{"compound": "PbSbO3Cl", "space_group": "R-3", "method": "a calculation of effective masses (r2SCAN on HSE06+D3's structure, without spin-orbit coupling)", "mean hole effective mass m_h* [m₀]": 4.39, "m*_DOS,e [m₀]": 0.50, "effective electron mass m_n* in the direction of lowest mass [m₀]": 0.49, "heaviest principal electron mass [m₀]": 0.52, "energy of the next band above the CBM at the same k-point, relative to the CBM [eV]": 1.35, "hole DOS mass [m₀]": 4.06}
{"compound": "B2 YRh", "space_group": "Pm-3m", "system": "(211) surface", "method": "r2SCAN+rVV10", "specific surface energy [J/m2]": 1.74}
{"compound": "MgO: MgO with 2 B and 1 C added, and 1 Mg removed, in charge state −2, structure ec7ca0", "method": "Our DFT code (PBEsol)", "E − E_initial [eV]": -1.58}
{"compound": "Pb2TlO2Br", "space_group": "P2_1/m", "method": "HSE06+D3", "calculated smallest valence-to-conduction band separation at the same k-point [eV]": 2.60, "crystallographic density D_x [g/cm³]": 8.55, "energy above the convex hull of competing phases [meV/atom]": 60}
{"compound": "GeSi:Ga (10% Si, N_Ga = 10^20.11 cm⁻³, T_growth = 800 °C)", "method": "Our DFT code (r2SCAN)", "log₁₀ of the hole density in cm⁻³": 20.11, "supersaturation expressed as a chemical potential difference [eV]": -0.523}
{"compound": "AcSi2P2N7", "space_group": "Pmn21", "system": "(111) surface", "method": "r²SCAN", "remark": "may be polar", "specific surface energy [J/m2]": 2.10}
{"compound": "F–Si–Si–OH dimer with O inserted into the dimer bond", "method": "GGA-PBE", "sum of the strain and steric energies [eV per dimer]": -0.29}
{"compound": "half-Heusler LiCdAs", "space_group": "F-43m", "method": "r2SCAN+rVV10", "crystallographic density D_x [g/cm³]": 5.29, "energy above the convex hull of competing phases [meV/atom]": -74, "cohesive energy (E_coh) [eV/atom]": 2.58}
{"compound": "Ga3InAs4 at +1.7% strain", "method": "golden rule with model ε(q) on k·p from HSE with spin-orbit coupling, exact exchange interpolated by composition", "log10 of the direct electron Auger coefficient C_n [cm⁶/s]": -30.19, "common logarithm of the Auger coefficient for the direct ehh process [cm⁶/s]": -27.90}
{"compound": "Ni2BiNaO6", "space_group": "P312", "method": "r²SCAN", "calculated smallest valence-to-conduction band separation at the same k-point [eV]": 0.99}
{"compound": "aminopyrazine-pillared Ni[Pd(CN)4] framework strained by −1.5%", "method": "Our DFT code (rVV10)", "BE of SO2 [kJ/mol]": 76.0, "BE of CO2 [kJ/mol]": 47.2, "limiting pore diameter [Å]": 3.8, "fractional free volume [%]": 47.4}
{"compound": "InNiY", "space_group": "P-62m", "method": "r²SCAN", "net magnetization [μ_B/atom]": 0.00}
{"compound": "PtRb2Cl4", "space_group": "P4/mmm", "method": "r2SCAN+rVV10", "formation energy from the elements [eV/atom]": -1.62}
{"compound": "ordered BeTe0.25Se0.75", "space_group": "R3m", "system": "(11-20)-oriented surface, against: water", "method": "HSE06, with the vacuum from r2SCAN+rVV10", "HSE06 ionization potential [eV]": 5.29, "electron affinity χ calculated with HSE06 [eV]": 2.72}
{"compound": "Sc5AuNa6O12", "space_group": "P-1", "method": "r²SCAN", "formation energy from the elements [eV/atom]": -2.69}
{"compound": "GaP grown anion-first on Si7Ge that is strained by +1%", "method": "Our DFT code (r2SCAN)", "remark": "positive if it keeps its carrier in the second material", "VB offset [eV]": 0.111, "conduction-band offset ΔE_c [eV]": 0.974}
{"compound": "Si(NHEt)4, 300 °C", "method": "B3LYP-D3(BJ)", "energy at the saddle point on the oxide surface [eV]": 0.06, "energy of reaction on the oxide [eV]": -0.79}
{"compound": "MgSiO3", "space_group": "P-1", "experiment": "MgSiO3 (enstatite, Pbca): formation enthalpy -1545.1 kJ/mol, or -3.2028 eV/atom (298 K)", "method": "r²SCAN", "formation energy from the elements [eV/atom]": -3.03}
{"compound": "4 nm of TiN with Σ5(210) boundaries lined with Hf and Cl", "method": "GGA-PBE", "E_sol(Cu) [eV]": 1.34, "E_m(Cu) [eV]": 1.22, "specific grain-boundary energy [J/m2]": 0.024}
{"compound": "ε-Ti2N", "space_group": "P42/mnm", "system": "compare: elements", "method": "LDA", "calculated LDA band gap [eV]": 0.00}
{"compound": "Cu2RhSn", "space_group": "F-43m", "method": "r²SCAN", "crystallographic density D_x [g/cm³]": 10.06, "cohesive energy (E_coh) [eV/atom]": 4.22, "electronic DOS g(E_F) [per eV per atom]": 0.413}
{"compound": "RhLaGe", "space_group": "P2_1/c", "system": "(2 0 -1)-oriented surface", "method": "r²SCAN", "specific surface energy [J/m2]": 1.01}
{"compound": "Pb2AgSe6", "space_group": "I4/mcm", "system": "(0 0 1)-oriented surface", "method": "r2SCAN+rVV10", "electron work function [eV]": 5.11}
{"compound": "GaSb–AlSb alloy (40% AlSb) doped with Ge to 10^18.6 cm⁻³, grown at 450 °C, anion share 0.5 and a hydrogen partial pressure of 10^−3 bar, with a post-growth anneal at 350 °C", "method": "VASP (PBEsol with hybrid band edges)", "log₁₀ of the hole density in cm⁻³": 18.57, "thermal ionisation energy of the acceptor [eV]": 0.0187, "base-10 logarithm of the compensating charge per cubic centimeter": 17.12, "supersaturation expressed as a chemical potential difference [eV]": -0.174}
{"compound": "Cu2O, doped with 10^19.6 cm⁻³ Li, grown at 990 °C with anion share 0.45 and 10^0 bar of hydrogen, annealed at 900 °C", "method": "HSE06 defect energies in mass-action equilibrium", "remark": "hydrogen from H2 or its compound with the anion, whichever gives it the lower chemical potential; a lower limit", "log₁₀ of the solute saturation concentration in cm⁻³": 21.50}
{"compound": "Ba2CaAl2Si2", "space_group": "Immm", "method": "GGA-PBE", "formation energy from the elements [eV/atom]": -0.37}
{"compound": "SrRb2Br4", "space_group": "C2", "method": "HSE", "calculated smallest valence-to-conduction band separation at the same k-point [eV]": 5.23}
{"compound": "Al2Ga2As3P (thickness 1.15 um, dopant conc. 1E+15 cm-3)", "method": "VASP (mBJ)", "V_BR [V]": 55.3, "electron-initiated impact ionisation threshold [eV]": 3.14}
{"compound": "AlInTeO6", "space_group": "P312", "method": "r²SCAN", "crystallographic density D_x [g/cm³]": 6.10, "energy above the convex hull of competing phases [meV/atom]": 13, "cohesive energy (E_coh) [eV/atom]": 4.78}
{"compound": "BaNa2SiTe4", "space_group": "I-42m", "method": "HSE", "calculated energy band gap [eV]": 1.27}
{"compound": "Th3CO3Se", "space_group": "R3m", "method": "r2SCAN+rVV10", "formation energy from the elements [eV/atom]": -2.90}
{"compound": "Y2Pr2O4S3", "space_group": "Amm2", "method": "r²SCAN", "mean atomic volume [Å³/atom]": 18.2}